Task: estimate the DFT (r2SCAN) result for SrYMgTaO6 [P21].
Answer: strength of the strongest infrared line 844 km/mol per formula unit, strength per volume of all the infrared lines 73.51 km/mol per Å³, share of the strongest infrared line in the strength of all 9 % and highest vibration at Γ, without the longitudinal shift 784 cm⁻¹

Q: What does r²SCAN+rVV10 give for a (102)-oriented surface of tetragonal Be2 In1 N4 P1 [I-42m]?
A: The surface energy is 2.22 J/m2.

Task: estimate the DFT (r2SCAN) result for rhombohedral Hf1 N3 Ta1 [R-3].
Answer: density 11.07 g/cm³ and cohesive energy 7.25 eV/atom

Q: What does DFT (r2SCAN) give for tetragonal Hf1 Hg4 Ti2 [I4/mmm]?
A: The bulk modulus is 102 GPa.

Task: estimate the DFT (r2SCAN) result for BeAl2O4 [R-3].
Answer: energy of formation -3.20 eV/atom
In the lab, BeAl2O4 (chrysoberyl, Pnma) shows a formation enthalpy of -549.8 kcal/mol.

Q: What does hybrid DFT (HSE06) give for hexagonal Cu1 O4 Rb1 Sc2 [P-6m2]?
A: The volume is 13.7 Å³/atom.

Q: What does r²SCANh give for ZnSi2N2 [Pbca]?
A: The net moment is 0.00 μB/atom.

Task: estimate the r²SCAN+rVV10 result for monoclinic Ba5 La3 Sb6 [P21].
Answer: shear modulus 22 GPa and Young's modulus 55 GPa

Q: What does DFT (r2SCAN) give for trigonal Ga3 Ni2 [P3m1]?
A: The bulk modulus is 138 GPa.

Q: What does r²SCAN+U give for monoclinic Ba7 Bi1 Cu4 Ir4 O24 [Pc] (remark: the magnetic order is undecided)?
A: The net moment is 0.02 μB/atom.

Task: estimate the DFT (r2SCAN) result for a (10-17)-oriented surface of rhombohedral ordered In1.5Ga0.5O3 [R3] (remark: may be polar).
Answer: surface energy 1.42 J/m2

Task: estimate the hybrid DFT (HSE06) result for Ga7Ti8IrO28 [P1].
Answer: calculated band gap 3.21 eV

Task: estimate the r²SCANh result for AgMg23Mo7ReN32 [P1].
Answer: volume 12.8 Å³/atom

Task: estimate the r²SCAN+U ΔSCF, scaled to measurement result for tetragonal Al4 Ca1 Gd2 O12 Si1 [I41/acd].
Answer: estimated energy of Ce³⁺'s lowest 4f-5d absorption 2.68 eV

Q: What does DFT (r2SCAN) give for the (010) surface of Na2PdPtCuAg [P21/m] (remark: on (010), O next to Ag and Na, H to Cu, Pd and Pt)?
A: The energy of H2O's fragments side by side in r2SCAN is -0.90 eV.

Q: What does DFT (r2SCAN) give for tetragonal B2 Be1 C2 [I-42d]?
A: The volume is 6.2 Å³/atom.

Task: estimate the hybrid DFT (HSE06) result for tetragonal Ga2 Ge1 Mg1 N4 [I-42m].
Answer: complexity factor of the electrons in HSE06 1, electron mass in HSE06, in the lightest direction 0.22 mₑ, electron mass in HSE06, in the heaviest direction 0.23 mₑ, least vertical distance from the electrons' band to the next, near its edge, in HSE06 1 eV, assured complexity factor of the electrons in HSE06 1 and assured density-of-states mass of the electrons in HSE06 0.22 mₑ

Q: What does hybrid DFT (HSE06) give for monoclinic Mg7 O40 Rh1 Sn15 Tl1 [Pm]?
A: The calculated band gap is 1.93 eV.

Task: estimate the DFT (r2SCAN) result for a (130)-oriented surface of orthorhombic Ge1 La4 S2 [Cmcm].
Answer: work function 2.77 eV

Q: What does hybrid DFT (HSE06) give for tetragonal F1 Ga1 O3 Ti1 [P42/m]?
A: The calculated least direct gap is 3.93 eV.

Task: estimate the hybrid DFT (HSE06) result for monoclinic Hf1 O5 Si1 Sr1 [C2/c].
Answer: electronic permittivity 3.19, lowest optical vibration at Γ 33 cm⁻¹ and highest vibration at Γ, with the longitudinal shift 989 cm⁻¹

Q: What does HSEsol give for CdZnSe2 [P-4m2]?
A: The volume is 25.0 Å³/atom.

Q: What does hybrid DFT (HSE06) give for monoclinic Ba1 Co2 Ni3 O10 [C2/m]?
A: The net moment is 0.00 μB/atom.

Q: What does DFT (r2SCAN) give for NaCuSe [P4/nmm]?
A: The net moment is 0.00 μB/atom.